compound  space group  method  bulk modulus [GPa]
Ca3SiF2  Cmcm  PBEsol  46
Mg2TaN3 (magnesium tantalum nitride)  C2/c  PET-MAD-S 1.6+D3(BJ) (machine-learned potential)  144